Within DFT (PBE), SnSiGe₂ (I2₁2₁2₁, orthorhombic) (remark: doubtful: it includes the strain energy of another functional's geometry) is found to have an energy of formation of 0.08 eV/atom.